Relaxed structures from a DFT study of the reaction N-H* + Ti(NMe2)4 → N-Ti(NMe2)3* + HNMe2 (first ligand exchange) on AlN(10-10), with one NH2 on each top Al and one H on each top N

They can include metastable forms, forms that only their symmetry keeps from distorting, and reference structures, such as a clean host or a free molecule. Many lattices were held, and may come from another functional. Learned potentials proposed many of the starting structures, and made any amorphous part.

A slab (48 Al, 6 C, 53 H, 63 N and 1 Ti atoms), relaxed in r2SCAN+rVV10 with the first 72 atoms held:
171
Lattice="10.556 0 0 -4.6852 8.7729 0 0 0 32.5" pbc="T T F"
H 1.182 0.505 6
H 3.919 1.971 6
H 6.657 3.428 6
H -1.161 4.895 6
H 1.577 6.352 6
H 4.315 7.818 6
H 2.739 0.37 6.476
H 5.476 1.83 6.475
H 8.215 3.294 6.476
H 0.396 4.754 6.476
H 3.135 6.218 6.476
H 5.872 7.679 6.476
N 1.778 0.233 6.77
N 4.515 1.695 6.77
N 7.253 3.156 6.771
N -0.566 4.62 6.77
N 2.173 6.081 6.771
N 4.91 7.544 6.77
H 8.093 1.277 7.665
H 0.274 2.738 7.665
H 3.012 4.201 7.665
H 5.75 5.662 7.665
H -2.068 7.125 7.665
H 0.67 8.586 7.665
Al 1.391 0.721 8.49
Al 4.128 2.183 8.49
Al 6.866 3.645 8.49
Al -0.952 5.107 8.49
Al 1.786 6.569 8.49
Al 4.524 8.031 8.49
N 8.298 0.921 8.607
N 0.48 2.384 8.607
N 3.218 3.846 8.607
N 5.956 5.308 8.607
N -1.863 6.77 8.607
N 0.875 8.232 8.607
N 3.023 0.95 9.423
N 5.761 2.412 9.423
N -2.057 3.875 9.423
N 0.681 5.337 9.423
N 3.418 6.799 9.423
N -4.4 8.261 9.423
Al 6.633 0.752 9.457
Al 9.371 2.214 9.457
Al 1.553 3.676 9.457
Al 4.29 5.138 9.457
Al 7.028 6.6 9.457
Al -0.79 8.062 9.457
Al 0.003 0.001 11.213
N 6.924 0.212 11.232
Al 2.741 1.463 11.213
N -0.894 1.674 11.232
Al 5.479 2.925 11.213
N 1.843 3.136 11.232
Al -2.339 4.387 11.213
N 4.581 4.598 11.232
Al 0.398 5.849 11.213
N -3.237 6.06 11.232
Al 3.136 7.311 11.213
N -0.499 7.522 11.232
Al 5.278 0.001 12.131
N 1.648 0.213 12.116
Al 8.016 1.463 12.131
N 4.386 1.676 12.116
Al 0.198 2.925 12.131
N 7.124 3.138 12.116
Al 2.936 4.387 12.131
N -0.694 4.6 12.116
Al 5.673 5.849 12.131
N 2.043 6.062 12.116
Al -2.145 7.311 12.131
N 4.781 7.524 12.116
Al 1.367 0.731 13.902
N 8.296 0.943 13.917
Al 4.108 2.193 13.903
N 0.474 2.407 13.919
Al 6.849 3.659 13.903
N 3.212 3.867 13.918
Al -0.973 5.119 13.91
N 5.956 5.332 13.919
Al 1.763 6.581 13.904
N -1.864 6.792 13.923
Al 4.504 8.041 13.905
N 0.868 8.252 13.917
Al 6.648 0.731 14.809
N 3.015 0.937 14.795
Al 9.383 2.193 14.825
N 5.759 2.406 14.791
Al 1.566 3.658 14.818
N -2.064 3.87 14.811
Al 4.308 5.119 14.814
N 0.672 5.334 14.818
Al -3.509 6.579 14.828
N 3.407 6.787 14.795
Al -0.772 8.038 14.827
N -4.405 8.253 14.801
Al 10.538 0.023 16.575
N 6.915 0.203 16.586
Al 2.717 1.487 16.56
N 9.656 1.68 16.613
Al 5.476 2.95 16.563
N 1.84 3.145 16.604
Al 8.193 4.398 16.59
N 4.596 4.603 16.596
Al 0.392 5.869 16.599
N -3.223 6.064 16.623
Al 3.123 7.329 16.569
N -0.488 7.522 16.633
N 1.651 0.2 17.419
N 4.385 1.668 17.379
N 7.135 3.095 17.437
N -0.693 4.58 17.442
N 2.063 6.035 17.449
N 4.789 7.494 17.398
Al 5.294 0.013 17.519
Al 0.214 2.898 17.538
Al 2.97 4.354 17.53
Al 5.685 5.838 17.542
Al 8.018 1.404 17.559
Al -2.134 7.314 17.556
H 4.147 2.022 18.318
H 4.549 7.895 18.322
H 1.431 0.582 18.353
H 6.911 3.457 18.377
H -0.838 4.842 18.419
H 1.982 6.354 18.421
N 8.274 0.764 19.237
N 3.373 3.775 19.221
N 0.575 2.43 19.258
N 6.015 5.315 19.266
N -1.885 7.074 19.347
N 0.898 8.621 19.36
H 4.348 3.905 19.483
H 9.156 1.11 19.614
H 1.517 2.584 19.604
H 6.891 5.691 19.622
H 5.468 0.806 19.702
H 0.084 8.145 19.758
H -1.424 6.338 19.862
H 0.699 6.28 19.92
H -0.066 2.495 20.038
H 2.829 4.104 20.009
H 5.313 5.515 19.972
H -2.456 7.592 20.004
H 5.594 7.951 20.306
H 1.312 4.912 20.847
Ti 2.755 8.672 20.801
C 1.14 6.001 20.877
N 2.352 6.737 21.162
H 0.597 0.247 21.425
H 5.837 3.078 21.443
C 5.667 8.261 21.353
H 7.58 2.751 21.497
H 0.36 6.15 21.651
N 4.405 8.769 21.838
N 6.385 1.076 21.885
H 6.01 7.383 21.932
H 4.271 1.186 21.994
C 6.622 2.5 21.961
H 3.276 4.993 21.959
C 3.039 6.037 22.239
H 0.298 8.383 22.418
C 5.13 0.692 22.487
H 3.969 6.536 22.506
H 6.645 2.849 23.006
H 2.415 5.974 23.148
C 9.217 0.419 23.215
H -0.558 1.191 23.327
H 8.271 0.821 23.578
H 5.091 0.969 23.552
H 4.824 8.354 23.873

A slab (48 Al, 6 C, 53 H, 63 N and 1 Ti atoms), relaxed in r2SCAN+rVV10 with the first 72 atoms held:
171
Lattice="10.556 0 0 -4.6852 8.7729 0 0 0 32.5" pbc="T T F"
H 1.182 0.505 6
H 3.919 1.971 6
H 6.657 3.428 6
H -1.161 4.895 6
H 1.577 6.352 6
H 4.315 7.818 6
H 2.739 0.37 6.476
H 5.476 1.83 6.475
H 8.215 3.294 6.476
H 0.396 4.754 6.476
H 3.135 6.218 6.476
H 5.872 7.679 6.476
N 1.778 0.233 6.77
N 4.515 1.695 6.77
N 7.253 3.156 6.771
N -0.566 4.62 6.77
N 2.173 6.081 6.771
N 4.91 7.544 6.77
H 8.093 1.277 7.665
H 0.274 2.738 7.665
H 3.012 4.201 7.665
H 5.75 5.662 7.665
H -2.068 7.125 7.665
H 0.67 8.586 7.665
Al 1.391 0.721 8.49
Al 4.128 2.183 8.49
Al 6.866 3.645 8.49
Al -0.952 5.107 8.49
Al 1.786 6.569 8.49
Al 4.524 8.031 8.49
N 8.298 0.921 8.607
N 0.48 2.384 8.607
N 3.218 3.846 8.607
N 5.956 5.308 8.607
N -1.863 6.77 8.607
N 0.875 8.232 8.607
N 3.023 0.95 9.423
N 5.761 2.412 9.423
N -2.057 3.875 9.423
N 0.681 5.337 9.423
N 3.418 6.799 9.423
N -4.4 8.261 9.423
Al 6.633 0.752 9.457
Al 9.371 2.214 9.457
Al 1.553 3.676 9.457
Al 4.29 5.138 9.457
Al 7.028 6.6 9.457
Al -0.79 8.062 9.457
Al 0.003 0.001 11.213
N 6.924 0.212 11.232
Al 2.741 1.463 11.213
N -0.894 1.674 11.232
Al 5.479 2.925 11.213
N 1.843 3.136 11.232
Al -2.339 4.387 11.213
N 4.581 4.598 11.232
Al 0.398 5.849 11.213
N -3.237 6.06 11.232
Al 3.136 7.311 11.213
N -0.499 7.522 11.232
Al 5.278 0.001 12.131
N 1.648 0.213 12.116
Al 8.016 1.463 12.131
N 4.386 1.676 12.116
Al 0.198 2.925 12.131
N 7.124 3.138 12.116
Al 2.936 4.387 12.131
N -0.694 4.6 12.116
Al 5.673 5.849 12.131
N 2.043 6.062 12.116
Al -2.145 7.311 12.131
N 4.781 7.524 12.116
Al 1.367 0.732 13.904
N 8.295 0.942 13.922
Al 4.108 2.192 13.906
N 0.473 2.404 13.915
Al 6.844 3.655 13.902
N 3.216 3.867 13.915
Al -0.973 5.118 13.903
N 5.949 5.331 13.919
Al 1.768 6.583 13.903
N -1.868 6.791 13.918
Al 4.503 8.042 13.91
N 0.874 8.256 13.919
Al 6.651 0.731 14.828
N 3.011 0.937 14.798
Al -1.168 2.19 14.823
N 5.756 2.405 14.802
Al 1.568 3.656 14.806
N 8.491 3.863 14.797
Al 4.303 5.116 14.824
N 0.677 5.33 14.793
Al -3.515 6.581 14.817
N 3.412 6.793 14.81
Al -0.773 8.042 14.816
N -4.407 8.258 14.818
Al -0.006 0.025 16.596
N 6.935 0.212 16.622
Al 2.726 1.48 16.573
N -0.886 1.677 16.624
Al 5.46 2.947 16.577
N 1.837 3.129 16.581
Al 8.198 4.409 16.566
N 4.577 4.603 16.612
Al 0.395 5.873 16.567
N -3.24 6.065 16.603
Al 3.112 7.321 16.588
N -0.489 7.526 16.6
N 4.394 1.646 17.397
N 7.132 3.119 17.429
N -0.689 4.588 17.392
N 2.056 6.02 17.436
N 4.782 7.505 17.435
N 1.661 0.189 17.458
Al 0.221 2.935 17.515
Al 5.687 5.824 17.532
Al -2.117 7.28 17.529
Al 0.602 8.761 17.543
Al 8.028 1.454 17.553
Al 2.936 4.328 17.558
H 4.156 2.043 18.323
H -0.925 4.949 18.328
H 1.567 0.507 18.431
H 6.903 3.5 18.36
H 1.83 6.382 18.376
H 4.657 7.768 18.414
N 3.188 3.696 19.238
N -1.743 6.691 19.22
N 8.293 1.156 19.336
N 0.512 2.668 19.338
N 6.037 5.37 19.256
N 0.92 8.241 19.27
H -0.785 6.833 19.527
H -0.194 1.991 19.638
H 4.07 4.047 19.612
H 6.981 5.49 19.608
H 1.768 8.663 19.64
H 8.599 0.324 19.821
H 0.191 3.522 19.802
H 7.847 1.756 20.02
H 5.395 5.424 20.036
H -2.332 6.989 19.988
H 0.196 8.42 19.959
H 5.314 2.301 20.235
H -4.009 8.206 20.464
Ti 2.376 2.826 20.81
H 1.892 5.733 20.95
H -0.081 0.906 21.099
C 0.757 0.221 21.242
N 2.036 0.904 21.257
C 5.352 2.527 21.305
H 6.109 3.317 21.459
H 0.198 5.728 21.485
C 1.221 5.397 21.745
H -1.676 7.825 21.673
H 5.737 1.624 21.817
N 4.058 2.925 21.806
N 1.293 3.962 21.909
C 2.974 0.099 22.022
H 3.984 0.499 21.965
H -4.109 8.485 22.204
H -0.669 3.71 22.669
H 1.498 5.924 22.674
C 0.382 3.481 22.921
H 0.477 2.399 23.044
H 2.692 0.05 23.089
C 4.139 3.199 23.225
H 4.899 3.968 23.442
H 3.178 3.55 23.603
H 4.427 2.3 23.798
H 0.583 3.951 23.898

A slab (48 Al, 6 C, 53 H, 63 N and 1 Ti atoms), relaxed in r2SCAN+rVV10 with the first 72 atoms held:
171
Lattice="10.556 0 0 -4.6852 8.7729 0 0 0 32.5" pbc="T T F"
H 1.182 0.505 6
H 3.919 1.971 6
H 6.657 3.428 6
H -1.161 4.895 6
H 1.577 6.352 6
H 4.315 7.818 6
H 2.739 0.37 6.476
H 5.476 1.83 6.475
H 8.215 3.294 6.476
H 0.396 4.754 6.476
H 3.135 6.218 6.476
H 5.872 7.679 6.476
N 1.778 0.233 6.77
N 4.515 1.695 6.77
N 7.253 3.156 6.771
N -0.566 4.62 6.77
N 2.173 6.081 6.771
N 4.91 7.544 6.77
H 8.093 1.277 7.665
H 0.274 2.738 7.665
H 3.012 4.201 7.665
H 5.75 5.662 7.665
H -2.068 7.125 7.665
H 0.67 8.586 7.665
Al 1.391 0.721 8.49
Al 4.128 2.183 8.49
Al 6.866 3.645 8.49
Al -0.952 5.107 8.49
Al 1.786 6.569 8.49
Al 4.524 8.031 8.49
N 8.298 0.921 8.607
N 0.48 2.384 8.607
N 3.218 3.846 8.607
N 5.956 5.308 8.607
N -1.863 6.77 8.607
N 0.875 8.232 8.607
N 3.023 0.95 9.423
N 5.761 2.412 9.423
N -2.057 3.875 9.423
N 0.681 5.337 9.423
N 3.418 6.799 9.423
N -4.4 8.261 9.423
Al 6.633 0.752 9.457
Al 9.371 2.214 9.457
Al 1.553 3.676 9.457
Al 4.29 5.138 9.457
Al 7.028 6.6 9.457
Al -0.79 8.062 9.457
Al 0.003 0.001 11.213
N 6.924 0.212 11.232
Al 2.741 1.463 11.213
N -0.894 1.674 11.232
Al 5.479 2.925 11.213
N 1.843 3.136 11.232
Al -2.339 4.387 11.213
N 4.581 4.598 11.232
Al 0.398 5.849 11.213
N -3.237 6.06 11.232
Al 3.136 7.311 11.213
N -0.499 7.522 11.232
Al 5.278 0.001 12.131
N 1.648 0.213 12.116
Al 8.016 1.463 12.131
N 4.386 1.676 12.116
Al 0.198 2.925 12.131
N 7.124 3.138 12.116
Al 2.936 4.387 12.131
N -0.694 4.6 12.116
Al 5.673 5.849 12.131
N 2.043 6.062 12.116
Al -2.145 7.311 12.131
N 4.781 7.524 12.116
Al 1.368 0.732 13.904
N 8.296 0.944 13.923
Al 4.109 2.193 13.904
N 0.474 2.404 13.918
Al 6.845 3.656 13.905
N 3.216 3.867 13.916
Al -0.974 5.117 13.905
N 5.951 5.331 13.918
Al 1.766 6.582 13.903
N -1.868 6.791 13.918
Al 4.503 8.043 13.909
N 0.873 8.255 13.917
Al 6.649 0.731 14.824
N 3.013 0.938 14.796
Al -1.167 2.191 14.828
N 5.755 2.405 14.8
Al 1.569 3.656 14.809
N -2.063 3.864 14.805
Al 4.304 5.118 14.822
N 0.675 5.329 14.798
Al -3.515 6.58 14.818
N 3.41 6.792 14.804
Al -0.772 8.041 14.814
N -4.407 8.258 14.815
Al 10.542 0.021 16.593
N 6.932 0.212 16.613
Al 2.73 1.483 16.567
N -0.884 1.682 16.634
Al 5.456 2.95 16.575
N 1.842 3.132 16.588
Al 8.2 4.408 16.577
N 4.58 4.608 16.607
Al 0.392 5.869 16.574
N -3.237 6.063 16.603
Al 3.12 7.323 16.583
N -0.487 7.524 16.598
N 1.662 0.19 17.435
N 4.394 1.643 17.403
N 7.125 3.119 17.42
N -0.686 4.585 17.426
N 2.057 6.021 17.431
N 4.783 7.505 17.43
Al 8.023 1.452 17.546
Al 0.227 2.935 17.525
Al 5.686 5.838 17.541
Al -2.119 7.281 17.518
Al 0.609 8.761 17.539
Al 2.948 4.335 17.557
H 4.161 2.046 18.328
H 1.603 0.459 18.422
H 6.912 3.47 18.365
H -0.911 4.968 18.357
H 1.837 6.358 18.377
H 4.578 7.853 18.377
N 3.271 3.739 19.238
N -1.755 6.757 19.227
N 8.321 0.959 19.286
N 0.585 2.632 19.333
N 6.035 5.375 19.264
N 0.935 8.258 19.263
H 4.202 4.047 19.527
H -0.814 6.975 19.546
H 0.546 1.652 19.593
H 6.985 5.452 19.609
H 1.889 8.282 19.605
H 9.17 1.29 19.724
H -0.098 3.086 19.937
H 7.578 1.11 19.959
H 5.402 5.536 20.039
H -2.388 6.996 19.981
H 0.331 8.553 20.022
H 5.357 2.331 20.36
H 1.47 5.756 20.59
H -4.045 8.377 20.848
Ti 2.47 2.999 20.863
H -0.146 5.547 21.295
N 2.12 1.083 21.364
H -0.004 1.173 21.39
C 5.416 2.688 21.394
H 6.174 3.489 21.426
C 0.818 0.464 21.527
C 0.936 5.455 21.495
H -1.611 7.98 21.69
H 4.111 0.629 21.893
N 4.131 3.146 21.869
N 1.297 4.112 21.883
C 3.099 0.254 22.041
H 5.81 1.858 22.011
H 1.179 6.186 22.285
H 0.699 0.068 22.55
H -0.497 3.699 22.928
H 2.918 0.214 23.131
C 0.598 3.677 23.07
C 4.229 3.574 23.246
H 0.889 2.658 23.34
H 5 4.354 23.367
H 3.278 3.981 23.592
H 4.514 2.742 23.913
H 0.819 4.332 23.929

A slab (48 Al, 6 C, 53 H, 63 N and 1 Ti atoms), relaxed in r2SCAN+rVV10 with the first 72 atoms held:
171
Lattice="10.556 0 0 -4.6852 8.7729 0 0 0 32.5" pbc="T T F"
H 1.182 0.505 6
H 3.92 1.971 6
H 6.657 3.428 6
H -1.161 4.895 6
H 1.577 6.352 6
H 4.315 7.818 6
H 2.739 0.37 6.476
H 5.476 1.83 6.475
H 8.215 3.294 6.476
H 0.396 4.754 6.476
H 3.135 6.218 6.476
H 5.872 7.679 6.476
N 1.778 0.233 6.77
N 4.515 1.695 6.77
N 7.253 3.156 6.77
N -0.566 4.62 6.77
N 2.173 6.081 6.771
N 4.91 7.544 6.77
H 8.093 1.277 7.665
H 0.274 2.738 7.665
H 3.012 4.201 7.665
H 5.75 5.662 7.665
H -2.068 7.125 7.665
H 0.67 8.586 7.665
Al 1.391 0.721 8.49
Al 4.128 2.183 8.49
Al 6.866 3.645 8.49
Al -0.952 5.107 8.49
Al 1.786 6.569 8.49
Al 4.524 8.031 8.49
N 8.298 0.921 8.608
N 0.48 2.384 8.607
N 3.218 3.846 8.607
N 5.956 5.308 8.607
N -1.863 6.77 8.607
N 0.875 8.232 8.607
N 3.023 0.95 9.423
N 5.761 2.412 9.423
N -2.057 3.875 9.423
N 0.681 5.337 9.423
N 3.418 6.799 9.423
N -4.4 8.261 9.423
Al 6.633 0.752 9.457
Al 9.371 2.214 9.457
Al 1.553 3.676 9.457
Al 4.29 5.138 9.457
Al 7.028 6.6 9.457
Al -0.79 8.062 9.457
Al 0.003 0.001 11.213
N 6.924 0.212 11.232
Al 2.741 1.463 11.213
N -0.894 1.674 11.232
Al 5.479 2.925 11.213
N 1.844 3.136 11.232
Al -2.339 4.387 11.213
N 4.581 4.598 11.232
Al 0.398 5.849 11.213
N -3.237 6.06 11.232
Al 3.136 7.311 11.213
N -0.499 7.522 11.232
Al 5.278 0.001 12.131
N 1.648 0.214 12.116
Al 8.016 1.463 12.131
N 4.386 1.676 12.116
Al 0.198 2.925 12.131
N 7.124 3.138 12.116
Al 2.936 4.387 12.131
N -0.694 4.6 12.116
Al 5.673 5.849 12.131
N 2.043 6.062 12.116
Al -2.145 7.311 12.131
N 4.781 7.524 12.116
Al 1.369 0.732 13.904
N 8.293 0.943 13.921
Al 4.107 2.194 13.906
N 0.477 2.407 13.919
Al 6.845 3.656 13.905
N 3.215 3.868 13.919
Al -0.974 5.118 13.906
N 5.952 5.33 13.917
Al 1.763 6.582 13.903
N -1.864 6.793 13.92
Al 4.502 8.043 13.904
N 0.872 8.256 13.92
Al 6.647 0.733 14.825
N 3.014 0.942 14.802
Al -1.169 2.193 14.821
N 5.754 2.407 14.805
Al 1.569 3.656 14.819
N 8.49 3.865 14.803
Al 4.308 5.119 14.819
N 0.673 5.33 14.803
Al -3.511 6.579 14.816
N 3.407 6.791 14.8
Al -0.771 8.044 14.823
N -4.406 8.253 14.799
Al 10.541 0.021 16.574
N 6.922 0.221 16.616
Al 2.722 1.481 16.576
N -0.886 1.682 16.609
Al 5.463 2.945 16.58
N 1.851 3.143 16.607
Al 8.201 4.402 16.579
N 4.593 4.607 16.606
Al 0.376 5.87 16.577
N -3.23 6.06 16.602
Al 3.116 7.338 16.571
N -0.489 7.532 16.616
N 1.652 0.185 17.425
N 4.382 1.66 17.422
N 7.13 3.109 17.438
N -0.69 4.574 17.424
N 2.045 6.042 17.422
N 4.782 7.498 17.408
Al 8.041 1.44 17.549
Al 0.219 2.917 17.538
Al 2.958 4.374 17.53
Al 5.692 5.847 17.532
Al -2.128 7.29 17.531
Al 5.284 0.002 17.563
H 4.571 7.884 18.343
H 1.451 0.53 18.374
H 4.169 2.026 18.362
H 6.926 3.454 18.385
H -0.905 4.95 18.361
H 1.864 6.375 18.375
N 8.487 0.887 19.23
N 3.371 3.897 19.241
N -1.73 6.74 19.232
N 0.607 2.429 19.259
N 6.05 5.392 19.269
N 0.948 8.424 19.336
H 1.975 8.363 19.414
H 9.446 1.071 19.516
H 1.577 2.506 19.548
H 4.311 4.148 19.54
H -0.805 7.036 19.541
H 7.021 5.436 19.562
H 7.892 0.964 20.048
H 0.03 2.719 20.04
H 2.745 4.051 20.02
H 5.491 5.771 20.026
H -2.372 6.991 19.973
H 5.72 2.638 20.41
H 1.422 5.86 20.521
H 7.404 2.981 20.817
Ti 5.278 0.018 21.189
C 6.445 2.63 21.234
H -3.135 8.577 21.501
C 1.27 5.834 21.602
N 3.502 0.611 21.681
H 2.149 2.233 21.651
H 3.857 2.687 21.733
N 6.561 1.306 21.809
H 0.482 5.091 21.815
H -1.865 7.409 21.948
H 6.111 3.379 21.971
C 3.128 1.952 22.075
H 2.198 5.467 22.073
N 0.911 7.143 22.085
C -2.206 8.439 22.082
H 8.582 1.481 22.396
C 7.592 1.225 22.815
H -2.472 8.565 23.146
H 7.653 0.212 23.22
H 3.037 2.039 23.172
C 0.666 7.165 23.514
H 7.405 1.921 23.648
H -0.141 6.471 23.799
H 0.372 8.17 23.841
H 1.565 6.879 24.082

A slab (48 Al, 6 C, 53 H, 63 N and 1 Ti atoms), relaxed in r2SCAN+rVV10 with the first 72 atoms held:
171
Lattice="10.556 0 0 -4.6852 8.7729 0 0 0 32.5" pbc="T T F"
H 1.182 0.505 6
H 3.919 1.971 6
H 6.657 3.428 6
H -1.161 4.895 6
H 1.577 6.352 6
H 4.315 7.818 6
H 2.739 0.37 6.476
H 5.476 1.83 6.475
H 8.215 3.294 6.476
H 0.396 4.754 6.476
H 3.135 6.218 6.476
H 5.872 7.679 6.476
N 1.778 0.233 6.77
N 4.515 1.695 6.77
N 7.253 3.156 6.771
N -0.566 4.62 6.77
N 2.173 6.081 6.771
N 4.91 7.544 6.77
H 8.093 1.277 7.665
H 0.274 2.738 7.665
H 3.012 4.201 7.665
H 5.75 5.662 7.665
H -2.068 7.125 7.665
H 0.67 8.586 7.665
Al 1.391 0.721 8.49
Al 4.128 2.183 8.49
Al 6.866 3.645 8.49
Al -0.952 5.107 8.49
Al 1.786 6.569 8.49
Al 4.524 8.031 8.49
N 8.298 0.921 8.607
N 0.48 2.384 8.607
N 3.218 3.846 8.607
N 5.956 5.308 8.607
N -1.863 6.77 8.607
N 0.875 8.232 8.607
N 3.023 0.95 9.423
N 5.761 2.412 9.423
N -2.057 3.875 9.423
N 0.681 5.337 9.423
N 3.418 6.799 9.423
N -4.4 8.261 9.423
Al 6.633 0.752 9.457
Al 9.371 2.214 9.457
Al 1.553 3.676 9.457
Al 4.29 5.138 9.457
Al 7.028 6.6 9.457
Al -0.79 8.062 9.457
Al 0.003 0.001 11.213
N 6.924 0.212 11.232
Al 2.741 1.463 11.213
N -0.894 1.674 11.232
Al 5.479 2.925 11.213
N 1.843 3.136 11.232
Al -2.339 4.387 11.213
N 4.581 4.598 11.232
Al 0.398 5.849 11.213
N -3.237 6.06 11.232
Al 3.136 7.311 11.213
N -0.499 7.522 11.232
Al 5.278 0.001 12.131
N 1.648 0.213 12.116
Al 8.016 1.463 12.131
N 4.386 1.676 12.116
Al 0.198 2.925 12.131
N 7.124 3.138 12.116
Al 2.936 4.387 12.131
N -0.694 4.6 12.116
Al 5.673 5.849 12.131
N 2.043 6.062 12.116
Al -2.145 7.311 12.131
N 4.781 7.524 12.116
Al 1.369 0.733 13.903
N 8.295 0.938 13.918
Al 4.111 2.197 13.905
N 0.477 2.409 13.916
Al 6.846 3.658 13.903
N 3.215 3.868 13.922
Al -0.977 5.116 13.905
N 5.951 5.33 13.921
Al 1.766 6.583 13.902
N -1.869 6.788 13.924
Al 4.51 8.036 13.913
N 0.863 8.253 13.918
Al 6.65 0.724 14.809
N 3.019 0.944 14.804
Al -1.167 2.183 14.816
N 5.761 2.402 14.804
Al 1.565 3.658 14.811
N 8.492 3.86 14.803
Al 4.304 5.128 14.824
N 0.673 5.334 14.801
Al 7.035 6.585 14.83
N 3.398 6.79 14.794
Al -0.781 8.041 14.813
N -4.394 8.264 14.795
N 6.902 0.205 16.601
Al 2.711 1.484 16.568
N -0.89 1.666 16.603
Al 5.483 2.954 16.574
N 1.829 3.133 16.606
Al 8.196 4.403 16.576
N 4.587 4.589 16.612
Al 0.387 5.878 16.567
N 7.318 6.053 16.618
Al 3.19 7.341 16.6
N -0.502 7.535 16.624
Al 5.829 8.74 16.607
N 1.666 0.192 17.436
N 4.385 1.675 17.424
N 7.153 3.085 17.447
N -0.682 4.589 17.405
N 2.06 6.037 17.41
N 4.784 7.521 17.428
Al 5.261 0.025 17.479
Al 8.041 1.399 17.516
Al 0.181 2.912 17.51
Al 2.951 4.356 17.503
Al 5.63 5.912 17.54
Al -2.147 7.276 17.541
H -0.872 4.97 18.343
H 1.473 0.528 18.385
H 4.187 2.078 18.351
H 6.987 3.488 18.379
H 1.98 6.291 18.394
N 3.117 3.768 19.241
N -1.838 6.657 19.249
H 8.82 0.036 19.306
N 8.112 0.771 19.267
N 0.355 2.461 19.294
N 5.934 5.23 19.252
N 0.862 8.393 19.347
H 0.76 7.374 19.389
H 1.906 8.665 19.381
H 5.332 4.452 19.508
H -0.269 1.718 19.592
H 2.323 3.228 19.582
H -2.555 6.001 19.559
H 8.23 1.411 20.043
H 0.219 3.219 19.956
H 3.439 4.376 19.981
H 5.861 5.905 20.008
H -1.639 7.273 20.03
H 2.815 1.128 20.1
H 1.512 0.174 20.819
H 2.796 6.06 20.963
C 2.397 0.784 21.05
H 3.106 7.774 21.231
Ti 0.518 8.678 21.357
H 4.401 2.662 21.468
H 5.937 3.537 21.493
H 2.058 1.676 21.6
H 0.777 5.057 21.705
C 2.675 6.878 21.691
N 3.376 0.032 21.801
N 6.088 1.484 21.945
H 7.996 2.384 21.99
C 5.36 2.741 21.988
N 1.275 7.077 22.016
C 0.622 5.859 22.444
H 7.956 0.684 22.508
C 7.403 1.625 22.528
H -0.454 6.007 22.551
H 3.271 6.634 22.584
H 5.169 3.057 23.027
H -2.586 7.615 22.998
C -1.787 8.367 23.095
H 1.023 5.506 23.407
H 7.338 1.957 23.577
H 2.493 0.441 23.67
H -0.977 7.925 23.685
